Formula & Space group & Case & Functional & Result \\
\hline
NaB$_{6}$ & Pm$\bar{3}$m, #221 & wavelength: 800, thickness: 10 & DFT-PBEsol & minimum ħω_p over polarizations 4.85 eV; principal plasma energy ratio ħω_p,mid/ħω_p,max 1; spectral width of the transparent region above the lowest plasmon frequency 1.28 eV; reflectance (800 nm) 89 %; Q$_{LSP}$ (−ε′/ε″) at 800 nm 6.23; color coordinate L* 49 \\
La$_{2}$BiTe & I4$_{1}$/amd, #141 & - & r²SCAN+rVV10 & minimum ħω_p over polarizations 3.68 eV; principal plasma energy ratio ħω_p,mid/ħω_p,max 1; fraction of incident solar radiation absorbed by a flat surface 62 %; daylight transmittance at a film thickness of 10 nm 47 %; Q$_{LSP}$ (−ε′/ε″) at 1064 nm 0.00; reflectance (1064 nm) 15 % \\
RbNi$_{4}$As$_{3}$ & P4/mmm, #123 & wavelength: 633, thickness: 10 & DFT-PBEsol & minimum ħω_p over polarizations 0.82 eV; principal plasma energy ratio ħω_p,mid/ħω_p,max 1; reflectance (633 nm) 62 %; Q$_{LSP}$ (−ε′/ε″) at 633 nm 0.58; color coordinate L* 78; CIE a* 3 \\
La$_{4}$GeTe$_{3}$ & Cmmm, #65 & - & DFT (r2SCAN) & minimum ħω_p over polarizations 3.08 eV; principal plasma energy ratio ħω_p,mid/ħω_p,max 0.98; fraction of incident solar radiation absorbed by a flat surface 64 %; daylight transmittance at a film thickness of 10 nm 54 %; Q$_{LSP}$ (−ε′/ε″) at 633 nm 0.00; reflectance (633 nm) 29 % \\
Li2Ti3O6 & Fddd & wavelength: 633, thickness: 10 & DFT-PBEsol & minimum ħω_p over polarizations 2.29 eV; principal plasma energy ratio ħω_p,mid/ħω_p,max 0.97; spectral width of the transparent region above the lowest plasmon frequency 0.97 eV; reflectance (633 nm) 14 %; Q$_{LSP}$ (−ε′/ε″) at 633 nm 0.00; color coordinate L* 35 \\
Ta$_{2}$NbWS$_{8}$ & Imm2, #44 & - & DFT (r2SCAN) & minimum ħω_p over polarizations 0.46 eV; principal plasma energy ratio ħω_p,mid/ħω_p,max 0.88; fraction of incident solar radiation absorbed by a flat surface 69 %; daylight transmittance at a film thickness of 10 nm 64 %; Q$_{LSP}$ (−ε′/ε″) at 633 nm 0.00; reflectance (633 nm) 26 % \\
Ti$_{4}$ZnBi$_{2}$ & I4/mcm, #140 & wavelength: 555, thickness: 200 & DFT-PBEsol & minimum ħω_p over polarizations 1.88 eV; principal plasma energy ratio ħω_p,mid/ħω_p,max 0.80; reflectance (555 nm) 46 %; Q$_{LSP}$ (−ε′/ε″) at 555 nm 0.00; color coordinate L* 74.1; CIE a* -1 \\
LuNi2O4 & Fd-3m & - & DFT (r2SCAN) & minimum ħω_p over polarizations 1.64 eV; principal plasma energy ratio ħω_p,mid/ħω_p,max 1; fraction of incident solar radiation absorbed by a flat surface 75 %; daylight transmittance at a film thickness of 10 nm 79 %; Q$_{LSP}$ (−ε′/ε″) at 633 nm 0.00; reflectance (633 nm) 15 % \\
HfTi$_{2}$N$_{3}$ & Immm, #71 & - & DFT (r2SCAN) & minimum ħω_p over polarizations 6.13 eV; principal plasma energy ratio ħω_p,mid/ħω_p,max 0.88; fraction of incident solar radiation absorbed by a flat surface 24 %; daylight transmittance at a film thickness of 10 nm 69 %; Q$_{LSP}$ (−ε′/ε″) at 633 nm 3.46; reflectance (633 nm) 85 % \\
K$_{3}$Tl$_{4}$Te$_{4}$ & Immm, #71 & - & DFT (r2SCAN) & minimum ħω_p over polarizations 1.78 eV; principal plasma energy ratio ħω_p,mid/ħω_p,max 1; fraction of incident solar radiation absorbed by a flat surface 71 %; daylight transmittance at a film thickness of 200 nm 2 %; Q$_{LSP}$ (−ε′/ε″) at 555 nm 0.00; reflectance (555 nm) 28 % \\
Au$_{2}$Cd$_{3}$ & P$\bar{3}$m1, #164 & wavelength: 248, thickness: 10 & DFT (r2SCAN) & minimum ħω_p over polarizations 7.26 eV; principal plasma energy ratio ħω_p,mid/ħω_p,max 1; reflectance (248 nm) 52 %; Q$_{LSP}$ (−ε′/ε″) at 248 nm 0.95; color coordinate L* 84; CIE a* -1 \\
InZr$_{2}$S$_{4}$ & P2/m, #10 & - & DFT (r2SCAN) & minimum ħω_p over polarizations 1.44 eV; principal plasma energy ratio ħω_p,mid/ħω_p,max 0.86; fraction of incident solar radiation absorbed by a flat surface 70 %; daylight transmittance at a film thickness of 10 nm 59 %; Q$_{LSP}$ (−ε′/ε″) at 633 nm 0.00; reflectance (633 nm) 24 % \\